DFT results

compound  symmetry  theory  result
FeTl₂CsF₆  P2₁/c  r²SCAN+U  electric field gradient V_zz at Cs -11.5 ×10²¹ V/m²; EFG asymmetry (Cs) 0.33; magnitude of the Cs quadrupole coupling constant 0.956 MHz; highest NQR transition frequency for Cs 0.203 MHz; electric field gradient V_zz at Tl -4.09 ×10²¹ V/m²; EFG asymmetry (Tl) 0.44
UP₄S₁₂  I4₁/a  r²SCAN+rVV10  electric field gradient V_zz at P -3.34 ×10²¹ V/m²; EFG asymmetry (P) 0.60
Zn₂RhLa  Pmmn  DFT (r2SCAN)  electric field gradient V_zz at Zn 5.20 ×10²¹ V/m²; EFG asymmetry (Zn) 0.27; magnitude of the Zn quadrupole coupling constant 15.4 MHz; highest NQR transition frequency for Zn 4.54 MHz
Ga₄Ag₂Sr₃  C2/m  DFT (r2SCAN)  electric field gradient V_zz at Ag 15.9 ×10²¹ V/m²; EFG asymmetry (Ag) 0.13
InPbK₂Br₅  Cmc2₁  r²SCAN+rVV10  electric field gradient V_zz at Pb -7.83 ×10²¹ V/m²; EFG asymmetry (Pb) 0.34; electric field gradient V_zz at In 4.42 ×10²¹ V/m²; EFG asymmetry (In) 0.38; magnitude of the In quadrupole coupling constant 82.5 MHz; highest NQR transition frequency for In 13.6 MHz
AuPdLaGe₂  P4/nmm  DFT (r2SCAN)  electric field gradient V_zz at La 2.59 ×10²¹ V/m²; EFG asymmetry (La) 0.00; magnitude of the La quadrupole coupling constant 12.9 MHz; highest NQR transition frequency for La 2.76 MHz
CuCs₂Br₂Cl₂  Cmce  r²SCAN+U+rVV10  electric field gradient V_zz at Cl 14.7 ×10²¹ V/m²; EFG asymmetry (Cl) 0.23; magnitude of the Cl quadrupole coupling constant 29.1 MHz; highest NQR transition frequency for Cl 14.7 MHz
Pt₄TiHf₂Sb₄  I-42m  DFT (r2SCAN)  electric field gradient V_zz at Hf -1.12 ×10²¹ V/m²; EFG asymmetry (Hf) 0.00; magnitude of the Hf quadrupole coupling constant 91.3 MHz; highest NQR transition frequency for Hf 19.6 MHz; electric field gradient V_zz at Ti -1.27 ×10²¹ V/m²; EFG asymmetry (Ti) 0.00